Crystal & Space group & Case & Theory & Remark & Result \\
\hline
nickel monoaluminide (NiAl) & Pm-3m & Re diffusion by exchange with a vacancy, on Al's site, paired with a vacancy of Al & DFT-r2SCAN & - & Bader charge of Re (at the transition state) -2.64 e; magnetic moment of Re (at the transition state) 0 μB; relaxation volume (at the transition state) 2.6 Å³; shortest Re-Al distance (at the transition state) 2.43 Å; shortest Re-Ni distance (at the transition state) 2.45 Å \\
the reaction Hf(CH3NCH2)(N(CH3)2)3* → Hf(N(CH3)2)3* + CH3NCH2* on Si-terminated HfSi(210) (axes b < c < a) & - & - & harmonic transition-state theory on RPBE//rev-vdW-DF2 & - & log10 of the forward rate constant in s⁻¹ (200 °C) 7.1; log10 of the forward rate constant in s⁻¹ (300 °C) 8.2; log10 of the forward rate constant in s⁻¹ (400 °C) 9.0; log10 of the backward rate constant in s⁻¹ (300 °C, per site at unit coverages) 3.8 \\
MoCl$_{5}$ on hydroxylated β-Ga$_{2}$O$_{3}$(010) with 5.8 nm⁻² terminal and 5.8 nm⁻² bridging OH & - & coverage 0.73 per nm², intact & r2SCAN+rVV10 & at best metastable, as a reacted form is lower in r2SCAN+rVV10; a bond of the surface opens & deformation energy of the surface 3.57 eV; deformation energy of the adsorbate 1.52 eV; interaction energy of the deformed adsorbate and surface -7.43 eV; nonlocal dispersion term of the adsorption energy -0.53 eV; zero-point energy change on adsorption 0.03 eV; highest harmonic wavenumber of the adsorbate 401 cm-1 \\
2H-aluminum nitride & - & nearest-neighbor Zn$_\text{Al}$–Zn$_\text{Al}$ pair, charge 0, spin 1, about Cs symmetry, nucleus: N with 3 Al at 1.85 to 1.89 Å and 1 Zn at 1.97 Å, 3.24 Å from the atom with the most spin, mean of 2 alike & DFT-HSE06 & sensitive to the k-mesh & principal ¹⁴N hyperfine value (smallest in size) -0.08 MHz; principal ¹⁴N hyperfine value (middle in size) -0.13 MHz; principal ¹⁴N hyperfine value (largest in size) 4.88 MHz; core-polarization part of the isotropic ¹⁴N hyperfine coupling -1.60 MHz \\
Ge substituting for Ni in amorphous Ni$_{55}$W$_{45}$ & - & mean over sites & DFT-r2SCAN & not checked against measurements; a learned potential made the glass & substitution energy (against bulk Ge and bulk Ni) -0.32 eV \\
the reaction CH3OH* → CH3* + OH* on Ru(10-15) precovered with 0.6 cymene per nm² & - & 1.69 nm² cell, cymene: p-cymene & harmonic transition-state theory on optB88-vdW//rev-vdW-DF2 & the same calculation in rev-vdW-DF2 missed its lab check on clean surfaces' barriers; the search may have missed a lower arrangement of the layer & log10 of the forward rate constant in s⁻¹ (200 °C) -1.5; log10 of the forward rate constant in s⁻¹ (300 °C) 1.2; log10 of the forward rate constant in s⁻¹ (400 °C) 3.1; log10 of the backward rate constant in s⁻¹ (300 °C, per site at unit coverages) -11.2; log10 of the reaction probability per collision from the gas (300 °C, if the layer doesn't block it) -6.9 \\
HfH(NH)F adsorbed on the Hf/N termination of HfN(100) & - & - & r2SCAN+rVV10//rev-vdW-DF2 & the same calculation in rev-vdW-DF2 missed its lab check & formation energy (against Hf(s), HF(g), NH3(g) and H2(g)) -4.47 eV \\
Si(100)-(2×1) fully terminated by H–Si–Si–OH dimers, all oriented the same way along the row & - & reaction O-H* + AlMe2(OiPr) → O-AlMe(OiPr)* + CH4 (first ligand exchange), 1.18 nm² cell & r2SCAN+rVV10 & - & H-C distance at the transition state (a bond that the reaction forms) 1.51 Å; Al-O distance at the transition state (a bond that the reaction forms) 1.84 Å; O-H distance at the transition state (a bond that the reaction breaks) 1.17 Å; Al-C distance at the transition state (a bond that the reaction breaks) 2.09 Å; lower bound on the transition state's imaginary frequency 1149 cm-1 \\